Computed values

* single gas-phase pair of neutral S and Cs atoms, energies in the center-of-mass system, collision at zero impact parameter, lowest state found: scalar-relativistic Hartree-Fock (remark: not checked against measurements) internuclear separation at closest approach for E = 1000 eV 0.588 Å, internuclear separation at closest approach for E = 3000 eV 0.3942 Å
* single gas-phase pair of neutral Ge and Ba atoms, energies in the center-of-mass system, collision at zero impact parameter, lowest state found: scalar-relativistic CCSD(T) (remark: not checked against measurements) internuclear separation at closest approach for E = 1 eV 2.192 Å, internuclear separation at closest approach for E = 3 eV 2.023 Å, internuclear separation at closest approach for E = 10 eV 1.768 Å, internuclear separation at closest approach for E = 30 eV 1.497 Å, internuclear separation at closest approach for E = 100 eV 1.183 Å, internuclear separation at closest approach for E = 300 eV 0.914 Å
* an isolated pair of neutral Ba and La atoms, lowest electronic state found, head-on collision, by centre-of-mass energy: scalar-relativistic Hartree-Fock (remark: not checked against measurements) internuclear separation at closest approach for E = 1000 eV 0.756 Å, internuclear separation at closest approach for E = 3000 eV 0.540 Å
* an isolated pair of neutral O and I atoms, lowest electronic state found, head-on collision, by centre-of-mass energy: scalar-relativistic MP2 (remark: not checked against measurements) internuclear separation at closest approach for E = 1000 eV 0.4746 Å, internuclear separation at closest approach for E = 3000 eV 0.3073 Å
* single gas-phase pair of neutral Mg and Ge atoms, energies in the center-of-mass system, collision at zero impact parameter, lowest state found: scalar-relativistic ωB97M-V (remark: not checked against measurements) internuclear separation at closest approach for E = 1000 eV 0.4558 Å, internuclear separation at closest approach for E = 3000 eV 0.3018 Å
* single gas-phase pair of neutral Zn and Ag atoms, energies in the center-of-mass system, collision at zero impact parameter, lowest state found: scalar-relativistic PBE0 (remark: not checked against measurements) internuclear separation at closest approach for E = 1000 eV 0.619 Å, internuclear separation at closest approach for E = 3000 eV 0.4483 Å
* single gas-phase pair of neutral Ne and In atoms, energies in the center-of-mass system, collision at zero impact parameter, lowest state found: scalar-relativistic r²SCAN (remark: not checked against measurements) internuclear separation at closest approach for E = 1000 eV 0.4955 Å, internuclear separation at closest approach for E = 3000 eV 0.3258 Å
* single gas-phase pair of neutral K and Sc atoms, energies in the center-of-mass system, collision at zero impact parameter, lowest state found: scalar-relativistic MP2 (remark: not checked against measurements) internuclear separation at closest approach for E = 1000 eV 0.4768 Å, internuclear separation at closest approach for E = 3000 eV 0.3118 Å
* an isolated pair of neutral Mn and Zn atoms, lowest electronic state found, head-on collision, by centre-of-mass energy: scalar-relativistic PBE0 (remark: not checked against measurements) internuclear separation at closest approach for E = 1 eV 2.220 Å, internuclear separation at closest approach for E = 3 eV 1.874 Å, internuclear separation at closest approach for E = 10 eV 1.543 Å, internuclear separation at closest approach for E = 30 eV 1.261 Å, internuclear separation at closest approach for E = 100 eV 0.975 Å, internuclear separation at closest approach for E = 300 eV 0.739 Å
* single gas-phase pair of neutral Sr and Lu atoms, energies in the center-of-mass system, collision at zero impact parameter, lowest state found: scalar-relativistic Hartree-Fock (remark: not checked against measurements) internuclear separation at closest approach for E = 1000 eV 0.687 Å, internuclear separation at closest approach for E = 3000 eV 0.508 Å
* an isolated pair of neutral Xe and Os atoms, lowest electronic state found, head-on collision, by centre-of-mass energy: scalar-relativistic Hartree-Fock (remark: not checked against measurements) internuclear separation at closest approach for E = 300 eV 1.028 Å, internuclear separation at closest approach for E = 1000 eV 0.766 Å, internuclear separation at closest approach for E = 3000 eV 0.563 Å
* single gas-phase pair of neutral Cu and Y atoms, energies in the center-of-mass system, collision at zero impact parameter, lowest state found: scalar-relativistic r²SCAN (remark: not checked against measurements) internuclear separation at closest approach for E = 1 eV 1.847 Å, internuclear separation at closest approach for E = 3 eV 1.721 Å, internuclear separation at closest approach for E = 10 eV 1.506 Å, internuclear separation at closest approach for E = 30 eV 1.282 Å, internuclear separation at closest approach for E = 100 eV 1.026 Å, internuclear separation at closest approach for E = 300 eV 0.807 Å
* single gas-phase pair of neutral Ni and Ga atoms, energies in the center-of-mass system, collision at zero impact parameter, lowest state found: scalar-relativistic r²SCAN (remark: not checked against measurements) internuclear separation at closest approach for E = 1000 eV 0.546 Å, internuclear separation at closest approach for E = 3000 eV 0.3862 Å
* single gas-phase pair of neutral Al and Rh atoms, energies in the center-of-mass system, collision at zero impact parameter, lowest state found: scalar-relativistic LDA (remark: not checked against measurements) internuclear separation at closest approach for E = 1000 eV 0.516 Å, internuclear separation at closest approach for E = 3000 eV 0.3474 Å
* single gas-phase pair of neutral I and Xe atoms, energies in the center-of-mass system, collision at zero impact parameter, lowest state found: scalar-relativistic PBE0 (remark: not checked against measurements) internuclear separation at closest approach for E = 1000 eV 0.753 Å, internuclear separation at closest approach for E = 3000 eV 0.538 Å
* single gas-phase pair of neutral O and F atoms, energies in the center-of-mass system, collision at zero impact parameter, lowest state found: scalar-relativistic LDA (remark: not checked against measurements) internuclear separation at closest approach for E = 1 eV 1.000 Å, internuclear separation at closest approach for E = 3 eV 0.961 Å, internuclear separation at closest approach for E = 10 eV 0.876 Å, internuclear separation at closest approach for E = 100 eV 0.588 Å, internuclear separation at closest approach for E = 300 eV 0.4301 Å, internuclear separation at closest approach for E = 1000 eV 0.2646 Å
* single gas-phase pair of neutral Na and P atoms, energies in the center-of-mass system, collision at zero impact parameter, lowest state found: scalar-relativistic ωB97M-V (remark: not checked against measurements) internuclear separation at closest approach for E = 1000 eV 0.363 Å, internuclear separation at closest approach for E = 3000 eV 0.2232 Å
* single gas-phase pair of neutral Pd and Pt atoms, energies in the center-of-mass system, collision at zero impact parameter, lowest state found: scalar-relativistic Hartree-Fock (remark: not checked against measurements) internuclear separation at closest approach for E = 300 eV 0.974 Å, internuclear separation at closest approach for E = 1000 eV 0.741 Å, internuclear separation at closest approach for E = 3000 eV 0.545 Å
* an isolated pair of neutral H and In atoms, lowest electronic state found, head-on collision, by centre-of-mass energy: scalar-relativistic ωB97M-V (remark: not checked against measurements) internuclear separation at closest approach for E = 1000 eV 0.1993 Å, internuclear separation at closest approach for E = 3000 eV 0.1067 Å
* single gas-phase pair of neutral Ca and Zn atoms, energies in the center-of-mass system, collision at zero impact parameter, lowest state found: scalar-relativistic ωB97M-V (remark: not checked against measurements) internuclear separation at closest approach for E = 1000 eV 0.517 Å, internuclear separation at closest approach for E = 3000 eV 0.3482 Å
* an isolated pair of neutral Fe and Pb atoms, lowest electronic state found, head-on collision, by centre-of-mass energy: scalar-relativistic ωB97M-V (remark: not checked against measurements; lacks spin-orbit coupling, which matters here) internuclear separation at closest approach for E = 1 eV 2.028 Å, internuclear separation at closest approach for E = 3 eV 1.900 Å, internuclear separation at closest approach for E = 10 eV 1.685 Å, internuclear separation at closest approach for E = 30 eV 1.440 Å, internuclear separation at closest approach for E = 100 eV 1.153 Å
* single gas-phase pair of neutral H and Ti atoms, energies in the center-of-mass system, collision at zero impact parameter, lowest state found: scalar-relativistic LDA (remark: not checked against measurements) internuclear separation at closest approach for E = 1000 eV 0.1411 Å, internuclear separation at closest approach for E = 3000 eV 0.0678 Å
* an isolated pair of neutral Pt and Pb atoms, lowest electronic state found, head-on collision, by centre-of-mass energy: scalar-relativistic r²SCAN (remark: not checked against measurements) internuclear separation at closest approach for E = 300 eV 1.057 Å, internuclear separation at closest approach for E = 1000 eV 0.802 Å, internuclear separation at closest approach for E = 3000 eV 0.602 Å
* single gas-phase pair of neutral Li and Tc atoms, energies in the center-of-mass system, collision at zero impact parameter, lowest state found: scalar-relativistic Hartree-Fock (remark: not checked against measurements) internuclear separation at closest approach for E = 1000 eV 0.3192 Å, internuclear separation at closest approach for E = 3000 eV 0.1844 Å